Simulation summary

r2SCAN+rVV10 run on T-phase (P42/nmc) HfO2 (110) film with 2 layers of metal ions and vacuum on both sides, indexed with a = 3.6 Å, b = 3.6 Å, c = 5.2 Å, 2 × (O → 2 F) per 26 Å² surface cell on each side (remark: not checked against measurements; the film left that phase as it relaxed, and what it became depends on the search) finished: mean cation Bader charge Q_B in cation layer 1 from the surface, averaged over the upper and lower faces = 2.76 e
r2SCAN+rVV10 run on free-standing (111) slab of monoclinic (P21/c) Hf0.5Zr0.5O2 with 8 cation layers, Hf planes alternating with Zr planes, no capping or adsorbates (remark: not checked against measurements) finished: mean cation Bader charge Q_B in cation layer 1 from the surface, averaged over the upper and lower faces = 2.63 e, mean cation Bader charge Q_B in cation layer 2 from the surface, averaged over the upper and lower faces = 2.66 e, mean cation Bader charge Q_B in cation layer 3 from the surface, averaged over the upper and lower faces = 2.66 e, mean cation Bader charge Q_B in cation layer 4 from the surface, averaged over the upper and lower faces = 2.66 e